Computed values

* ZrO2:Mg (Pca2₁, 3.12% cation-site substitution, 1.56% of O sites vacant for charge balance), Zr31MgO63 SQS (one configuration), (111) film strained biaxially by +3%, collective polarization reversal with role reversal of polar and spacer layers: r²SCAN+rVV10 (remark: this method missed its lab check; the polar phase is strongly distorted; real films switch at far lower fields) intrinsic coercive field from the path's steepest slope (forward) 8.2 MV/cm, intrinsic coercive field from the path's steepest slope (backward) 4.6 MV/cm
* wurtzite GaN doped with 16.7% Yb on the cation sites, zero stress, one Ga40Yb8N48 SQS supercell, coherent switching path through the planar layered-hexagonal structure: PBEsol (remark: the same calculation in r2SCAN+rVV10 missed its lab check; real films switch at far lower fields) intrinsic coercive field from the path's steepest slope (forward) 29.1 MV/cm, intrinsic coercive field from the path's steepest slope (backward) 29.1 MV/cm
* Hf0.5Zr0.5O2:Mn (Pca2₁, 3.12% cation-site substitution, 1.56% of O sites vacant for charge balance), cell relaxed to zero stress, single Zr16Hf15MnO63 SQS, all units switched together through Pbcm, oxygen penetrating the cation planes: LDA (remark: the same calculation in r2SCAN+rVV10 missed its lab check; real films switch at far lower fields) intrinsic coercive field from the path's steepest slope (forward) 15.9 MV/cm, intrinsic coercive field from the path's steepest slope (backward) 15.9 MV/cm
* polar orthorhombic (Pca21) Hf0.5Zr0.5O2 with Sn on 12.5% of the cation sites, stress-free, one quasi-random Hf14Zr14Sn4O64 cell, uniform polarization reversal with the polar and spacer layers swapping roles: PBEsol (remark: the same calculation in r2SCAN+rVV10 missed its lab check; real films switch at far lower fields) intrinsic coercive field from the path's steepest slope (forward) 10.6 MV/cm, intrinsic coercive field from the path's steepest slope (backward) 10.5 MV/cm
* Si-doped, O-deficient polar orthorhombic Pca2_1 HfO2 with Si on 3.12% of cation sites and uncompensated vacancies on 1.56% of O sites, fully relaxed at zero stress, one Hf31SiO63 special quasirandom structure, uniform switching path that exchanges the polar and spacer layers: PBEsol (remark: the same calculation in r2SCAN+rVV10 missed its lab check; another path to the same state is lower; real films switch at far lower fields) intrinsic coercive field from the path's steepest slope (forward) 16.3 MV/cm, intrinsic coercive field from the path's steepest slope (backward) 11.9 MV/cm
* polar orthorhombic Hf0.5Zr0.5O2 (space group Pca2_1) with 3.12% of the cations replaced by Sc and 3.12% by Ta, fully relaxed at zero stress, one Hf15Zr15ScTaO64 special quasirandom structure, uniform switching path that exchanges the polar and spacer layers: LDA (remark: the same calculation in r2SCAN+rVV10 missed its lab check; another path to the same state is lower; real films switch at far lower fields) intrinsic coercive field from the path's steepest slope (forward) 20.1 MV/cm, intrinsic coercive field from the path's steepest slope (backward) 20.4 MV/cm
* polar orthorhombic (Pca21) HfO2 with Sb on 18.8% of the cation sites and compensating vacancies on 4.69% of the O sites, stress-free, one quasi-random Hf26Sb6O61 cell, uniform polarization reversal with oxygen crossing the cation planes, through Pbcm: r²SCAN+rVV10 (remark: this method missed its lab check; real films switch at far lower fields) intrinsic coercive field from the path's steepest slope (forward) 17.5 MV/cm, intrinsic coercive field from the path's steepest slope (backward) 13.2 MV/cm
* titanium-doped Hf0.5Zr0.5O2 in the polar Pca2_1 phase, Ti on 6.25% of cation sites, Hf15Zr15Ti2O64 SQS (one configuration), (001) film strained biaxially by -3%, collective polarization reversal with role reversal of polar and spacer layers: LDA (remark: the same calculation in r2SCAN+rVV10 missed its lab check; real films switch at far lower fields) intrinsic coercive field from the path's steepest slope (forward) 15.7 MV/cm, intrinsic coercive field from the path's steepest slope (backward) 15.9 MV/cm
* wurtzite AlN alloyed with Ti at 4.17% of the metal sites and C at 4.17% of the non-metal sites, zero stress, one Al46Ti2C2N46 SQS supercell, coherent switching path through the planar layered-hexagonal structure: r2SCAN (remark: the same calculation in r2SCAN+rVV10 missed its lab check; real films switch at far lower fields) intrinsic coercive field from the path's steepest slope (forward) 28.9 MV/cm, intrinsic coercive field from the path's steepest slope (backward) 26.8 MV/cm
* polar orthorhombic ZrO2 (space group Pca2_1) with 3.12% of the cations replaced by Gd and 3.12% by Ta, cell relaxed to zero stress, single Zr30GdTaO64 SQS, all units switched together through Pbcm, oxygen penetrating the cation planes: LDA (remark: the same calculation in r2SCAN+rVV10 missed its lab check; real films switch at far lower fields) intrinsic coercive field from the path's steepest slope (forward) 14.5 MV/cm, intrinsic coercive field from the path's steepest slope (backward) 14.9 MV/cm
* wurtzite AlN doped with 16.7% B on the cation sites, (0001) thin film, in-plane biaxial strain 0%, one Al40B8N48 quasirandom supercell, homogeneous ferroelectric switching along the path through the planar h-BN-like configuration: PBEsol (remark: the same calculation in r2SCAN+rVV10 missed its lab check; real films switch at far lower fields) intrinsic coercive field from the path's steepest slope (forward) 36.2 MV/cm, intrinsic coercive field from the path's steepest slope (backward) 36.3 MV/cm
* polar orthorhombic (Pca21) HfO2 with Zr on 50% of the cation sites, with the dopants filling adjacent cation planes in turn, normal to the polar phase's a axis, stress-free, Hf16Zr16O64 cell, uniform polarization reversal through the tetragonal structure: r2SCAN (remark: the same calculation in r2SCAN+rVV10 missed its lab check; real films switch at far lower fields) intrinsic coercive field from the path's steepest slope (forward) 14.2 MV/cm, intrinsic coercive field from the path's steepest slope (backward) 14.3 MV/cm
* cerium-doped HfO2 in the polar Pca2_1 phase, Ce on 3.12% of cation sites, fully relaxed at zero stress, one Hf31CeO64 special quasirandom structure, uniform switching path that exchanges the polar and spacer layers: PBEsol (remark: the same calculation in r2SCAN+rVV10 missed its lab check; another path to the same state is lower; real films switch at far lower fields) intrinsic coercive field from the path's steepest slope (forward) 16.5 MV/cm, intrinsic coercive field from the path's steepest slope (backward) 16.5 MV/cm
* polar orthorhombic (Pca21) Hf0.5Zr0.5O2 with Si on 6.25% of the cation sites, (111) film at -2% biaxial strain, one quasi-random Hf15Zr15Si2O64 cell, uniform polarization reversal with the polar and spacer layers swapping roles: LDA (remark: the same calculation in r2SCAN+rVV10 missed its lab check; real films switch at far lower fields) intrinsic coercive field from the path's steepest slope (forward) 9.9 MV/cm, intrinsic coercive field from the path's steepest slope (backward) 8.4 MV/cm
* germanium-doped Hf0.5Zr0.5O2 in the polar Pca2_1 phase, Ge on 6.25% of cation sites, Hf15Zr15Ge2O64 SQS (one configuration), (001) film strained biaxially by 0%, collective polarization reversal with role reversal of polar and spacer layers: LDA (remark: the same calculation in r2SCAN+rVV10 missed its lab check; real films switch at far lower fields) intrinsic coercive field from the path's steepest slope (forward) 9.5 MV/cm, intrinsic coercive field from the path's steepest slope (backward) 8.8 MV/cm
* wurtzite Al0.83Sc0.17N doped with 8.33% La on the cation sites, zero stress, one Al36Sc8La4N48 SQS supercell, coherent switching path through the planar layered-hexagonal structure: r2SCAN (remark: the same calculation in r2SCAN+rVV10 missed its lab check; real films switch at far lower fields) intrinsic coercive field from the path's steepest slope (forward) 25.9 MV/cm, intrinsic coercive field from the path's steepest slope (backward) 27.8 MV/cm